First-principles data

[rev-vdW-DF2] the reaction Ru(C2H5)Cl3* + H* → RuCl3* + C2H6* on Al/Ru-terminated RuAl(110) (remark: the saddle is only one stage's, and another may be higher; DFT didn't follow the whole path): Ru-C separation at the saddle point for the dissociating bond = 2.26 angstrom, C-H separation at the saddle point for the nascent bond = 1.51 angstrom, abs(ν_imag) at the TS, rigid slab = 467 cm^-1, Q_ads^TS (Bader, net) = -1.23 e, E_ZPE(TS) − E_ZPE(IS) = 0.03 eV
[rev-vdW-DF2] reaction Ru(cod)(CO)3* → Ru(cod)(CO)2* + CO* on Ru(0001) precovered with 7.5 O per nm², 1.59 nm² cell, cod: 1,5-cyclooctadiene (remark: the barrier may be far too high, as the path may not begin at the reactant's lowest pose): Ru-C separation at the saddle point for the dissociating bond = 2.46 angstrom, abs(ν_imag) at the TS, rigid slab = 72 cm^-1, Q_ads^TS (Bader, net) = -0.47 e, E_ZPE(TS) − E_ZPE(IS) = 0.00 eV